formula & case & functional & d$_{min}$(H_ads-Ir_surf) [Å] \\
\hline
ZrCp(NMe2)3 adsorbed on Ir(111), with a quarter layer of O in fcc hollows (2×2) & intact molecule, surface coverage 0.98 nm^-2 & vdW-DF2 & 2.00 \\